DFT results

When Ir2Ni [I4/mmm] is calculated with WC, the density of electronic states g(E) within roughly 0.2 eV on either side of the Fermi level is 1.275 states/eV per atom and the Fermi-surface average of vF is 4.068 10⁵ m/s.
When a (100) film of PbAu2Y2 (about 8 Å thick, with Cd for the outermost Au) is calculated with rev-vdW-DF2, the density of electronic states g(E) within roughly 0.2 eV on either side of the Fermi level is 0.631 states/eV per atom.